Crystal	Space group	System	Functional	Total spin population on the Al atoms [electrons]	Total spin population on the Ca atoms [electrons]	Total spin population on the Hf atoms [electrons]	Total spin population on the O atoms [electrons]
α-aluminium oxide	No. 167	Ca_Al–Hf_Al pair, -1 charge state, S = 1/2, symmetry close to C3	DD-PBE0 on HSE06 geometries	0.02	0.06	0.62	0.30